PBE0-D3(BJ) gives the gas-phase reaction TiBr4 + HF → TiFBr3 + HBr (remark: not checked against measurements) a reaction enthalpy at 298 K of -16.0 kJ mol⁻¹ and an entropy of reaction, ΔS_rxn (T = 298 K, P = 1 bar) of 19 J/(mol K).

ωB97M(2)//PBE0-D3(BJ) gives the gas-phase reaction WHBr4 → WBr3 + HBr (remark: not checked against measurements) a reaction enthalpy at 298 K of 149.0 kJ mol⁻¹.

optB88-vdW//PBE0-D3(BJ) gives the gas-phase reaction Si(CH3)3(N(C(CH3)(NCH(CH3)2))(CH(CH3)2)) → Si(CH3)3(N(C(CH3)(N))(CH(CH3)2)) + CH3CHCH3 (remark: not checked against measurements) a reaction enthalpy at 298 K of 301.7 kJ mol⁻¹.

ωB97M(2)//PBE0-D3(BJ) gives the gas-phase reaction SiH3CH2CHCH2 → CH2CCH2 + SiH4 (remark: not checked against measurements) a reaction enthalpy at 298 K of 158.7 kJ mol⁻¹.

ωB97M-V//PBE0-D3(BJ) gives the gas-phase reaction Te(NMe2)2 + NH3 → Te(NH2)(NMe2) + HNMe2 (remark: not checked against measurements) a reaction enthalpy at 298 K of 9.5 kJ mol⁻¹, a reaction Gibbs free energy at 298 K and 1 bar of 1 kJ mol⁻¹, a reaction Gibbs free energy at 500 K and 1 bar of -5 kJ mol⁻¹ and a reaction Gibbs free energy at 700 K and 1 bar of -12 kJ mol⁻¹.

r2SCAN-D4//ωB97X-D3(BJ) predicts that the gas-phase reaction Si(CH3)3(N(CH3)2) + SiF(OSiH3)3 → SiF(CH3)3 + Si(OSiH3)3(N(CH3)2) (second reactant: a molecular model of a fluoride; surface modeled: silica) (remark: not checked against measurements) has an enthalpy of reaction at 298 K of -19.3 kJ mol⁻¹.

PW6B95-D3(BJ)//ωB97X-D3(BJ) predicts that the gas-phase protolysis Rh(cod)Cp + CH3OH → Rh(CH3O)(cod) + CpH (cod: 1,5-cyclooctadiene) (remark: the same calculation in ωB97M-V missed its lab check on transition metals' reaction enthalpies) has an enthalpy of reaction at 298 K of 159.5 kJ mol⁻¹.

ωB97M(2)//PBE0-D3(BJ) predicts that the gas-phase reaction Y(vinyl)3 → YH(vinyl)2 + C2H2 (remark: not checked against measurements) has a reaction enthalpy at 298 K of 191.1 kJ mol⁻¹.

RPBE//PBE0-D3(BJ) gives the gas-phase reaction RhO2 → Rh + O2 (remark: not checked against measurements; spin-orbit coupling is treated only roughly; a ground state's spin is unsure) a reaction enthalpy at 298 K of 372.5 kJ mol⁻¹.

ωB97M-V//ωB97X-D3(BJ) gives the gas-phase silylation CoCp(CO)2 + SiH4 → Co(SiH3)(CO)2 + CpH (remark: not checked against measurements; a ground state's spin is unsure) an enthalpy of reaction at 298 K of 174.1 kJ mol⁻¹, a ΔG_r at 1 bar and 100 °C of 146.7 kJ mol⁻¹, a ΔG_r at 1 bar and 200 °C of 139.6 kJ mol⁻¹, a ΔG_r at 1 bar and 300 °C of 132.6 kJ mol⁻¹ and a ΔG_r at 1 bar and 400 °C of 125.5 kJ mol⁻¹.

PBE0-D3(BJ) gives the gas-phase reaction InCp + NH3 → In(NH2) + CpH (remark: not checked against measurements) a reaction enthalpy at 298 K of 119.3 kJ mol⁻¹ and an entropy of reaction, ΔS_rxn (T = 298 K, P = 1 bar) of 30 J/(mol K).

PBE0-D3(BJ) predicts that the gas-phase reaction CH3C(NH)NH2 → CH3CN + NH3 (remark: not checked against measurements) has a reaction enthalpy at 298 K of 56.5 kJ mol⁻¹ and a ΔS_reaction (T = 298 K, P = 1 bar) of 138 J/(mol K).

PW6B95-D3(BJ)//ωB97X-D3(BJ) gives the gas-phase reaction MoOF4 + CH3OH → MoO(CH3O)F3 + HF (remark: the same calculation in ωB97M-V missed its lab check on transition metals' reaction enthalpies) an enthalpy of reaction at 298 K of -10.5 kJ mol⁻¹.

ωB97M(2)//PBE0-D3(BJ) predicts that the gas-phase reaction SeH(NEt2) → SeH2 + EtN=CHMe (remark: not checked against measurements) has a reaction enthalpy at 298 K of 3.0 kJ mol⁻¹.

ωB97M-V//ωB97X-D3(BJ) predicts that the ligand redistribution Pt(CH2CHCH2)2(g) + AlCl3(g) → Pt(CH2CHCH2)Cl(g) + Al(CH2CHCH2)Cl2(g) (remark: not checked against measurements) has an enthalpy of reaction at 298 K of 116.5 kJ mol⁻¹, a ΔG_r at 1 bar and 100 °C of 100.4 kJ mol⁻¹, a ΔG_r at 1 bar and 200 °C of 96.9 kJ mol⁻¹, a ΔG_r at 1 bar and 300 °C of 93.5 kJ mol⁻¹ and a ΔG_r at 1 bar and 400 °C of 90.2 kJ mol⁻¹.

r2SCAN-D4//PBE0-D3(BJ) gives the gas-phase reaction SnH3(OiPr) → SnH3(OH) + propene (remark: not checked against measurements) a reaction enthalpy at 298 K of 63.3 kJ mol⁻¹.

rev-vdW-DF2//PBE0-D3(BJ) gives the gas-phase reaction Sc(Me-amd)Cp2 → ScHCp2 + CH3NC(CH3)NCH2 (Me-amd: N,N'-dimethylacetamidinate) (remark: not checked against measurements) a reaction enthalpy at 298 K of 318.0 kJ mol⁻¹.

PBE0-D3(BJ) predicts that the gas-phase reaction MoCpEt(CO)3 + SiH4 → MoCpH(CO)3 + SiH3Et (remark: not checked against measurements) has a reaction enthalpy at 298 K of -79.4 kJ mol⁻¹ and an entropy of reaction, ΔS_rxn (T = 298 K, P = 1 bar) of 47 J/(mol K).

RPBE//PBE0-D3(BJ) gives the gas-phase reaction Ti(N(CH3)2)3Cp → Ti(CH3NCH2)(N(CH3)2)Cp + HN(CH3)2 (remark: not checked against measurements) a reaction enthalpy at 298 K of 97.6 kJ mol⁻¹.

PW6B95-D3(BJ)//ωB97X-D3(BJ) gives the gas-phase abstraction YCl3 + SiH3 → YCl2 + SiH3Cl (remark: the same calculation in ωB97M-V missed its lab check on transition metals' reaction enthalpies) an enthalpy of reaction at 298 K of 54.2 kJ mol⁻¹.

r2SCAN-D4//ωB97X-D3(BJ) predicts that H + NiCl2 → HCl + NiCl (abstraction, gas phase) (remark: the same calculation in ωB97M-V missed its lab check on transition metals' reaction enthalpies) has an enthalpy of reaction at 298 K of -24.6 kJ mol⁻¹.

RPBE//PBE0-D3(BJ) predicts that the gas-phase reaction Al(CH3CH(CH2)CH3)2(iPr-amd) → Al(CH3CH(CH2)CH3)(iPr-amd) + CH3CH(CH2)CH3 (iPr-amd: N,N'-diisopropylacetamidinate) (remark: not checked against measurements) has a reaction enthalpy at 298 K of 270.4 kJ mol⁻¹.

PBE0-D3(BJ)//ωB97X-D3(BJ) predicts that the gas-phase protolysis Ru(C2H5)Cp(CO)2 + H2O2 → Ru(OOH)Cp(CO)2 + C2H6 (remark: the same calculation in ωB97M-V missed its lab check on transition metals' reaction enthalpies) has an enthalpy of reaction at 298 K of -12.7 kJ mol⁻¹.

ωB97M-V//PBE0-D3(BJ) predicts that the gas-phase reaction SnH3Et → SnH2 + C2H6 (remark: not checked against measurements) has a reaction enthalpy at 298 K of 51.6 kJ mol⁻¹, a reaction Gibbs free energy at 298 K and 1 bar of 12 kJ mol⁻¹, a reaction Gibbs free energy at 500 K and 1 bar of -15 kJ mol⁻¹ and a reaction Gibbs free energy at 700 K and 1 bar of -41 kJ mol⁻¹.